Simulation summary

Task: estimate the PBEsol ΔSCF on r2SCAN+rVV10 geometries result for a surface Ru atom (bonded to 3 H and 9 Ru, and to P of the adsorbate; 0.3 Å above the adsorbate-free surface's top heavy atom) beside intact adsorbed PH3 on Ru(0001) with one fcc-bound H atom per top-layer Ru atom (surface concentration Γ = 0.99 nm⁻²) (remark: its lab check passed, but had no case like this).
Answer: core-level Ru 3d5/2 binding energy (from the Fermi level, calibrated to one measured line) 279.96 eV and core-level Ru 3d5/2 binding-energy shift (relative to the substrate's own line) -0.03 eV